Calculated properties

Sc2AlN3 (C2/m), point defect Al_Sc^{0} (site 1 of 2), 24-atom cell, from the pure elements
functional: RPBE
remark: doubtful: it includes the strain energy of another functional's geometry
formation energy: 1.00 eV

YScSi2O7 (C2), neutral O interstitial, 33-atom cell, from the pure elements
functional: LDA
remark: doubtful: it includes the strain energy of another functional's geometry
formation energy: 1.07 eV

Ag5CuSn2 (Pmm2), neutral O interstitial, 32-atom cell, from the pure elements
functional: PBEsol
formation energy: -0.41 eV

ScTaCo2 (P4/mmm), neutral H interstitial, 32-atom cell, from the pure elements
functional: MACE-MPA-0 (machine-learned potential)
formation energy: -0.66 eV

Ge3N4 (I-43d), point defect F_i^{0}, 28-atom cell, N-rich
functional: SevenNet-0 (machine-learned potential)
formation energy: 1.28 eV

cristobalite-type BPO4 (I-4), neutral B interstitial, 30-atom cell, from the pure elements
functional: MACE-MPA-0 (machine-learned potential)
formation energy: 3.74 eV

In2GaAlN4 (Pm), point defect V_N^{0} (next to 1 Ga and 3 In), 32-atom cell, from the pure elements
functional: r2SCAN
remark: doubtful: it includes the strain energy of another functional's geometry
formation energy: 2.25 eV

RbKMg2F6 (P4/mmm), point defect K_Mg^{0}, 30-atom cell, from the pure elements
functional: PBEsol
formation energy: 7.57 eV